{"formula": "SeOBr₂ (selenium oxybromide)", "sg": "Pmn2₁", "xc": "r2SCAN+D4", "magnetization M [μB/atom]": 0.00}
{"formula": "tantalum vanadium fluoride TaVF₇", "sg": "Cmcm", "xc": "r2SCAN+U", "maximum local magnetic moment [μ_B]": 2.05, "magnetic polarization J [T]": 0.00, "energy of the lowest non-ferromagnetic order relative to the ferromagnetic state [meV per magnetic atom]": -7}
{"formula": "ZnNi2O4", "sg": "I41/amd", "xc": "r2SCAN+U", "remark": "the magnetic order is undecided", "magnetization M [μB/atom]": 0.29}
{"formula": "bismuth copper iron oxide Bi₂CuFeO₆", "sg": "R3", "xc": "r2SCAN+U", "ρ [g/cm^3]": 8.70, "E_compound − E_competing phases [meV/atom]": 40}
{"formula": "Li₂SrSiS₄", "sg": "I-42m", "xc": "r2SCANh", "volume per atom [Å^3/atom]": 20.4}
{"formula": "hafnium zirconium lead antimonide Hf₂Zr₃PbSb₃", "sg": "Cmcm", "xc": "r2SCAN+rVV10", "volume per atom [Å^3/atom]": 22.0}
{"formula": "magnesium tin fluoride MgSn₂F₆", "sg": "Fdd2", "xc": "PBE", "computed minimum direct band gap [eV]": 4.28}
{"formula": "SrCa2PbO", "sg": "Pmma", "xc": "r²SCAN", "bulk modulus [GPa]": 54}
{"formula": "cerium silicide Ce₃Si", "sg": "Pm-3m", "xc": "r²SCAN", "shear modulus of elasticity [GPa]": 35, "elastic modulus [GPa]": 86}
{"formula": "intermetallic Sm₂Rh₂Pb", "sg": "P4/mbm", "xc": "r²SCAN", "formation enthalpy [eV/atom]": -0.74}
{"formula": "LiAlS₂ (lithium aluminum disulfide)", "sg": "Pmc2₁", "xc": "HSEsol", "computed VBM–CBM gap [eV]": 4.36}
{"formula": "LiMnCo2", "sg": "Fm-3m", "xc": "r2SCAN+rVV10", "magnetization M [μB/atom]": 0.00}
{"formula": "Cs2PdI6", "sg": "I4/mmm", "xc": "HSE06", "computed minimum direct band gap [eV]": 1.34, "computed energy gap including spin-orbit interaction [eV]": 0.84}
{"formula": "I-copper tungsten sulfide", "sg": "I-42m", "xc": "HSEsol", "volume per atom [Å^3/atom]": 21.9}
{"formula": "sodium nickel chloride Na₆NiCl₈", "sg": "Fm-3m", "xc": "r2SCAN+U", "volume per atom [Å^3/atom]": 22.8}
{"formula": "LiFeSi2O6", "sg": "C2/c", "xc": "HSE06", "formation enthalpy [eV/atom]": -2.54}
{"formula": "NaSi", "sg": "P-43n", "xc": "DD-r2SCANH", "computed VBM–CBM gap [eV]": 1.51}
{"formula": "bismuth thorium nitride BiTh₃N₃", "sg": "P6₃mc", "xc": "PBE", "magnetization M [μB/atom]": 0.00}
{"formula": "LiMn15O32", "sg": "Fmmm", "xc": "r2SCAN+U", "bulk modulus [GPa]": 217}
{"formula": "cobalt silicide Co₈Si", "sg": "I4/mmm", "xc": "r²SCAN", "volume per atom [Å^3/atom]": 10.8}
{"formula": "intermetallic GdPdPb", "sg": "P-62m", "xc": "PBE", "ρ [g/cm^3]": 11.01, "E_compound − E_competing phases [meV/atom]": -34, "E_coh [eV/atom]": 4.17, "total DOS at the Fermi energy [per eV per atom]": 0.52}
{"formula": "magnesium beryllium zirconium nitride Mg₃Be₂Zr₂N₆", "sg": "R-3m", "xc": "PBEsol", "magnetization M [μB/atom]": 0.00}
{"formula": "scandium molybdenum fluoride ScMoF₆", "sg": "Fm-3m", "xc": "r²SCAN", "volume per atom [Å^3/atom]": 16.7}
{"formula": "zirconium cadmium arsenide ZrCdAs₂", "sg": "P-4m2", "xc": "r²SCAN", "formation enthalpy [eV/atom]": -0.48}
{"formula": "sodium molybdenum oxide NaMoO₂", "sg": "R-3m", "xc": "PBE", "formation enthalpy [eV/atom]": -1.63}
{"formula": "Tl₂CO₃ (thallium carbonate)", "sg": "R32", "xc": "r²SCAN", "formation enthalpy [eV/atom]": -1.20, "expt.": "Tl2CO3 (C2/m): formation enthalpy -700 kJ/mol (298 K)"}
{"formula": "lutetium molybdenum antimonide Lu₆MoSb₂", "sg": "P-62m", "xc": "PBE", "magnetization M [μB/atom]": 0.00}
{"formula": "Sr2VSi2O8", "sg": "P4bm", "xc": "r2SCAN+U", "remark": "the magnetic order is undecided", "magnetization M [μB/atom]": 0.00}
{"formula": "intermetallic NaLaSn", "sg": "Pnma", "xc": "r²SCAN", "magnetization M [μB/atom]": 0.00}
{"formula": "zirconium niobium nitride ZrNbN₃", "sg": "R-3", "xc": "DD-r2SCANH with spin-orbit coupling", "DD-r²SCANH direct–fundamental gap difference Eg,dir − Eg [eV]": 0.13}
{"formula": "rhenium cobalt nickel silicide Re₂CoNiSi₂", "sg": "Cmcm", "xc": "r²SCAN", "bulk modulus [GPa]": 315}
{"formula": "zinc cobalt scandium oxide Zn₃CoScO₆", "sg": "R3m", "xc": "r2SCAN+U", "maximum local magnetic moment [μ_B]": 1.78, "magnetic polarization J [T]": 0.00, "energy of the lowest non-ferromagnetic order relative to the ferromagnetic state [meV per magnetic atom]": -46}